First-principles data

formula & space group & system & method & atomic volume [A^3/atom] \\
\hline
CdHgZn2S4 & P3m1 & -1% biaxial strain in the (0001) plane & r2SCAN & 22 \\